DFT results

| Compound | Symmetry | System | Functional | Remark | Result |
|---|---|---|---|---|---|
| reaction of Si(NH2)3–N(CH3)SiH3 (model compound for SiCN) with HF and the H3O⁺ ion that cleaves the Si–N linkage in water | - | explicit solvation by 3 extra waters, 1 molar etchant in preassociated form, associative channel | ωB97M-V/SMD//B3LYP-D4 | this method missed its lab check | electronic energy of the product complex relative to the separated reactants -301.0 kJ/mol |
| the aqueous equilibrium [HfCl(H2O)7]³⁺ + Cl⁻ ⇌ [HfCl2(H2O)5]²⁺ + 2 H2O | - | - | DLPNO-CCSD(T)/CBS//B3LYP-D4 plus ωB97M-V/SMD solvation with no outer waters | the same calculation in ωB97M-V/SMD missed its lab check; the method's mean absolute error on like measurements is 9.5 log units | log10 of the binding constant at 25 °C 10.9 |
| electron ionization of gaseous AlH3(NH3) with neutral loss of AlH3 to leave NH3⁺ and 2 free electrons | - | - | r²SCAN-D4//ωB97X-D3(BJ) | not checked against measurements | thermochemical threshold energy at 0 K 11.12 eV |
| cyclo[CH(CH3)CH2CH2CH2CH2] adsorbate on the Si-terminated PtSi(011) facet (axes b < a < c) | - | - | optB88-vdW//rev-vdW-DF2 | the same calculation in rev-vdW-DF2 missed its lab check | adsorption energy (negative if bound) -0.65 eV; formation energy (against CH4(g) and H2(g)) 3.38 eV |
| [Ni(C3H4N2)2(H2O)4]²⁺ in aqueous solution | - | octahedral, triplet, ligand bound by 2 ring N, protonated at ring N ×2; ligand, in any protonation state: pyrazole | ωB97M-V/SMD//B3LYP-D4 with 12 explicit outer waters | - | total intrinsic atomic orbital charge on the outer waters 0.45 e |
| transition state in the aqueous cleavage of the Hf-O bond of Hf(OH)3-OAl(OH)2(H2O) (a cluster model of doped or mixed HfO2) by OH⁻ | - | 3 further explicit waters, etchant at 1 mol/L, hydrolysis; at this point: Hf-O breaks | ωB97M-V/SMD//B3LYP-D4 | - | Hf-O Wiberg bond order (bond to the leaving group) 0.07; intrinsic atomic orbital charge on the central Hf 1.76 e; intrinsic atomic orbital charge on the leaving O -0.93 e |
| Y2Ir3Ge5 | No. 72 | r²SCAN meta-GGA geometry, axes labelled b, a, c from longest to shortest | r²SCAN with spin–orbit coupling + Boltzmann transport with a constant mean free path | not checked against measurements | transverse orbital magnetoresistance Δρ/ρ (averaged over three axes, with field times mean free path at 100 T nm) 3.4 %; transverse orbital magnetoresistance Δρ/ρ (averaged over three axes, with field times mean free path at 1000 T nm) 83 %; longitudinal orbital magnetoresistance Δρ/ρ (averaged over three axes, with field times mean free path at 100 T nm) 1.4 %; longitudinal orbital magnetoresistance Δρ/ρ (averaged over three axes, with field times mean free path at 1000 T nm) 23 % |
| TiBr2 adsorbed on Al-terminated Al3Ti(110) | - | - | rev-vdW-DF2 | - | shortest bond from adsorbate Ti to surface Ti 2.61 Å; shortest bond from adsorbate Ti to surface Al 2.84 Å; shortest bond from adsorbate Br to surface Al 2.69 Å; Ti-Br bond length within the adsorbate 2.48 Å |
| bare TiN(100) | - | O atom (bonded to C and Si, and to Ti of the surface) of intact adsorbed SiMe3(OMe), coverage 0.86 per nm² | PBEsol ΔSCF on r²SCAN+rVV10 geometries | its lab check passed, but had no case like this; the hole is probably overscreened in this small cell | core-level O 1s binding energy (from the Fermi level, calibrated to one measured line) 533.98 eV |
| zinc-blende GeSi | - | Cu at the Ge position, modeled as ordered, q = -1 defects at 1E20/cm³, no phonon scattering by electrons or holes | HSE06 (partly with r²SCAN force constants) + T-matrix and Boltzmann transport | the same calculation in r2SCAN missed its lab check on dopants that give free carriers; rough, as its electronic state depends on the k-points; the real, disordered material conducts heat much less well; the force constants are rough | mean phonon-defect scattering rate (0.5 THz) 0.28 ns⁻¹; mean phonon-defect scattering rate (1 THz) 7.9 ns⁻¹; mean phonon-defect scattering rate (1.5 THz) 140 ns⁻¹; mean phonon-defect scattering rate (2 THz) 220 ns⁻¹; mean phonon-defect scattering rate (3 THz) 84 ns⁻¹; mean phonon-defect scattering rate (4 THz) 71 ns⁻¹ |
| initially clean Pt(111) after adsorption of 1.2 O atoms per nm² | - | A = 0.80 nm² per surface cell | rev-vdW-DF2//r²SCAN+rVV10 | r2SCAN+rVV10 missed its lab check on level shifts; r2SCAN+rVV10's magnetism here may be an artefact | work function 5.97 eV; change in work function from the unmodified surface 0.04 eV |
| gas-phase dissociative electron attachment e⁻ + RhCp(CO)(py) → Rh(CO)(py)⁻ (rearranged) + Cp | - | py: pyridine | PBE0-D3(BJ)//ωB97X-D3(BJ) | not checked against measurements | thermochemical threshold energy at 0 K 1.66 eV |